GFN1-xTB (tight binding) predicts that As substituting for Si (site 3 of 3) in Ge5Si3C6 (Cm) (1 in 9) has an average DOS within approximately ±0.4 eV of the Fermi level of 0.151 states/eV per atom.
DFT-PBEsol predicts that a silver atom occupying a zinc lattice site (AgZn) (site 2 of 5) in intermetallic Ca₂NiZn₇ (#21) (1/21 substitution) (remark: doubtful) has an average DOS within approximately ±0.4 eV of the Fermi level of 0.462 states/eV per atom.
DFT-PBEsol predicts that a neutral oxygen interstitial (Oᵢ) in intermetallic ScCu₉Al₂ (#12) (cell size N_atoms = 36) has an average DOS within approximately ±0.4 eV of the Fermi level of 0.390 states/eV per atom.
r2SCAN+SOC predicts that a cadmium atom occupying a silver lattice site (CdAg) in intermetallic Ba₂Ag (#164) (1/9 substitution) has an average DOS within approximately ±0.4 eV of the Fermi level of 1.050 states/eV per atom.
DFT-r2SCAN gives a neutral carbon-site vacancy (VC) in CrNbCN (#123) (cell size N_atoms = 32) an average DOS within approximately ±0.4 eV of the Fermi level of 0.365 states/eV per atom, a total spin magnetic moment of the cell of 0.000 Bohr magnetons and a highest spin moment of any atom of 2.795 Bohr magnetons.
DFT-r2SCAN gives hexagonal magnesium diboride an average DOS within approximately ±0.4 eV of the Fermi level of 0.212 states/eV per atom.
DFT-PBEsol gives MnFe2Ni (I4/mmm) (remark: doubtful) an average DOS within approximately ±0.4 eV of the Fermi level of 1.023 states/eV per atom, a spin polarisation near the Fermi level of -24.43 % and a highest spin moment of any atom of 2.247 Bohr magnetons.
r2SCAN-L predicts that V6Cr3MoAl2 (I4mm) has an average DOS within approximately ±0.4 eV of the Fermi level of 0.875 states/eV per atom.
DFT-r2SCAN gives a neutral Zn-on-Al antisite in Zn4Al3 (P63/m) (28-atom cell) an average DOS within approximately ±0.4 eV of the Fermi level of 0.334 states/eV per atom.
DFT-PBEsol gives a neutral gold-site vacancy (VAu) (next to 2 Au, 4 Mg and 6 Pd) in intermetallic Mg₂Pd₅Au₅ (#12) (cell size N_atoms = 36) an average DOS within approximately ±0.4 eV of the Fermi level of 0.425 states/eV per atom.
DFT (LDA) gives Zn₃BN₃ (#123) an average DOS within approximately ±0.4 eV of the Fermi level of 0.061 states/eV per atom.
DFT-HSE06 gives Pt8Te (I4/mmm) an average DOS within approximately ±0.4 eV of the Fermi level of 0.709 states/eV per atom.
HSEsol gives platinum indium fluoride (PtInF₆) (#2) (remark: doubtful: the average over energy may be far from the value at the Fermi level itself, and can even change the other way) an average DOS within approximately ±0.4 eV of the Fermi level of 0.318 states/eV per atom.
DFT-PBEsol gives niobium tantalum vanadium nitride (Nb₃TaVN₅) (#8) an average DOS within approximately ±0.4 eV of the Fermi level of 0.184 states/eV per atom and an energy of mixing ΔE_mix (reference states: Nb₃V₂N₅ and Nb₃Ta₂N₅, both in space group Cm) of 8.308 meV atom⁻¹.
DFT-r2SCAN predicts that a chromium atom occupying a vanadium lattice site (Cr(V)) (6-fold site) in hafnium niobium vanadium oxide (HfNbV₂O₈) (#8) (1/6 substitution) has an average DOS within approximately ±0.4 eV of the Fermi level of 0.094 states/eV per atom, a spin polarisation near the Fermi level of 99.97 %, a total spin magnetic moment of the cell of 10 Bohr magnetons and a highest spin moment of any atom of 2.478 Bohr magnetons.
SOGGA predicts that intermetallic La₂ScZn (#99) has an average DOS within approximately ±0.4 eV of the Fermi level of 1.290 states/eV per atom.
rMS-RPBEl gives a neutral zirconium-site vacancy (VZr) (8-fold site) in intermetallic Zr₅In₃ (#193) (cell size N_atoms = 32) an average DOS within approximately ±0.4 eV of the Fermi level of 1.080 states/eV per atom.
AM05 gives intermetallic Pt₄PdCu₄ (#139) an average DOS within approximately ±0.4 eV of the Fermi level of 0.834 states/eV per atom.
DFT-r2SCAN predicts that a lithium atom occupying an indium lattice site (LiIn) in D022 Pd₃In (1/8 substitution) has an average DOS within approximately ±0.4 eV of the Fermi level of 0.626 states/eV per atom.
DFT (LDA) gives Ge₇Si₂C₃ (#8) an average DOS within approximately ±0.4 eV of the Fermi level of 0.056 states/eV per atom.
DFT-HSE06 predicts that lithium barium niobium oxide (Li₃BaNb₄O₁₂) (#204) has an average DOS within approximately ±0.4 eV of the Fermi level of 0.127 states/eV per atom.
HSE12s predicts that a neutral tantalum-site vacancy (VTa) (next to 4 Ru and 4 Ta) in intermetallic Ta₃Ru (#225) (cell size N_atoms = 32) has an average DOS within approximately ±0.4 eV of the Fermi level of 0.646 states/eV per atom.
DFT-r2SCAN gives a neutral tantalum-site vacancy (VTa) in tantalum tungsten molybdenum nitride (TaWMo₃N₅) (#156) (cell size N_atoms = 40) an average DOS within approximately ±0.4 eV of the Fermi level of 0.459 states/eV per atom.
DFT-r2SCAN gives a silver atom occupying a palladium lattice site (AgPd) (next to 12 Pd) in intermetallic CoPd₃ (#123) (1/24 substitution) (remark: doubtful: the cells may be in different spin or electronic states, so their differences needn't come from the stated change) an average DOS within approximately ±0.4 eV of the Fermi level of 0.856 states/eV per atom, a spin polarisation near the Fermi level of -53.78 %, a total spin magnetic moment of the cell of 24.35 Bohr magnetons and a highest spin moment of any atom of 2.329 Bohr magnetons.
DFT-PBEsol gives intermetallic Sc₂Co₄MgZn (#38) an average DOS within approximately ±0.4 eV of the Fermi level of 1.012 states/eV per atom, a Hill shear modulus of 62.65 GPa, a VRH Young's modulus of 162.7 GPa, a highest phonon frequency at q = 0 for the cell used in the calculation of 360.5 cm-1, an energy of mixing ΔE_mix (reference states: ScCo₂Zn and ScCo₂Mg, both in space group Cmcm) of 12.12 meV atom⁻¹ and a VRH Poisson's ratio of 0.298.
DFT-PBEsol gives P substituting for Ti in CaTi2O4 (Cmcm) (12.5% P) an average DOS within approximately ±0.4 eV of the Fermi level of 0.354 states/eV per atom.
AM05 predicts that LaRu2Al2B (P4/mmm) has an average DOS within approximately ±0.4 eV of the Fermi level of 0.407 states/eV per atom.
DFT-r2SCAN gives a neutral hafnium-site vacancy (VHf) in hafnium titanium germanide (Hf₂TiGe₂) (#127) (cell size N_atoms = 30) an average DOS within approximately ±0.4 eV of the Fermi level of 0.728 states/eV per atom.
DFT-HSE06 predicts that a neutral hydrogen interstitial (Hᵢ) in intermetallic Au₄Al (#87) (cell size N_atoms = 25) has an average DOS within approximately ±0.4 eV of the Fermi level of 0.222 states/eV per atom.
DFT-HSE06 gives a neutral yttrium-site vacancy (VY) (16-fold site) in intermetallic Y₃Cu₇Zn₂ (#12) (cell size N_atoms = 36) an average DOS within approximately ±0.4 eV of the Fermi level of 0.454 states/eV per atom.
DFT-PBEsol predicts that Cd substituting for Mg in MgPtPdAu (Pmmm) (1 in 8) has an average DOS within approximately ±0.4 eV of the Fermi level of 0.606 states/eV per atom.
r2SCAN+D3(BJ)-ATM gives a neutral rhodium-site vacancy (VRh) (site 3 of 3) in intermetallic La₂Rh₄Ga₃Al (#115) (cell size N_atoms = 30) an average DOS within approximately ±0.4 eV of the Fermi level of 0.534 states/eV per atom.